Calculated properties

At the PET-OMAD-S (machine-learned potential) level, a sheet of PdNb2Te6 (biaxially strained in plane by -1.5%) shows an energy relative to the unstrained cell of 3.109 meV/atom and a mean in-plane stress, positive in tension of -0.866 N/m. According to revPBE+D3, α-copper indium selenide (-3% strain applied along the [001] axis) has a lowest optical phonon at the zone centre (negative if imaginary) of 43.78 cm⁻¹.